Calculated properties

GeSbTe3 (R-3, #148), 2D slab, N = 2 layers; HSE06+D3; mean nearest-neighbor separation 2.648 Å; separation of the outermost nuclei along the surface normal 11.17 Å; mean interlayer d-spacing 7.234 Å
Mg2NbIr (F-43m, #216), (110) face, film 18.0 angstroms in thickness; r2SCAN meta-GGA; mean nearest-neighbor separation 2.691 Å; slab thickness between the outermost nuclei 18.28 Å; minimum nearest-neighbour distance 2.548 Å
BaSc2S3 (P-3m1, #164), (11-20) face, film 5.7 angstroms in thickness; r2SCAN meta-GGA; mean nearest-neighbor separation 2.620 Å; slab thickness between the outermost nuclei 4.481 Å; minimum nearest-neighbour distance 2.453 Å
ScFeCo2Sb2 (Pmn2_1, #31), (100) face, film 8.3 angstroms in thickness; DFT (PBEsol); mean nearest-neighbor separation 2.406 Å; slab thickness between the outermost nuclei 6.563 Å; minimum nearest-neighbour distance 2.280 Å
Pt5NiGeSi2 (I-4m2, #119), (100) face, film 7.8 angstroms in thickness; r2SCAN meta-GGA; mean nearest-neighbor separation 2.395 Å; slab thickness between the outermost nuclei 6.831 Å; minimum nearest-neighbour distance 2.326 Å
TaMo2CN2 (P-6m2, #187), (11-20) face, film 8.7 angstroms in thickness; r2SCAN meta-GGA; mean nearest-neighbor separation 2.122 Å; slab thickness between the outermost nuclei 7.165 Å; minimum nearest-neighbour distance 2.036 Å
YbPt2B (P6_222, #180), (11-20) face, film 6.2 angstroms in thickness; r2SCAN meta-GGA; mean nearest-neighbor separation 2.224 Å; slab thickness between the outermost nuclei 5.418 Å; minimum nearest-neighbour distance 1.936 Å
FeCu2Al4 (R-3m, #166), (0001) face, film 6.6 angstroms in thickness; DFT (PBEsol); mean nearest-neighbor separation 2.478 Å; slab thickness between the outermost nuclei 4.922 Å; minimum nearest-neighbour distance 2.461 Å